Computed values

TASK run on rhombohedral Mg1 Se2 Sr1 (R-3m) finished: electron band mass = 0.41 m₀